We ran TPSSh on UPd₂S₄ [C2/c] and found that its largest spin moment on one atom is 2.009 μB.

When a (0 0 1) slab of CrSbSe [P2₁3] (12.6 Å slab) is calculated with MGGAC, the largest spin moment on one atom is 3.424 μB.

We ran r²SCAN on Rb2Mn3S4 [C2/m] (remark: not the ground state) and found that its largest spin moment on one atom is 4.379 μB.

When SmAgPb [P6₃mc] is calculated with PBEsol+SOC, the largest spin moment on one atom is 5.414 μB and the largest orbital moment on one atom, in size is 2.056 μB.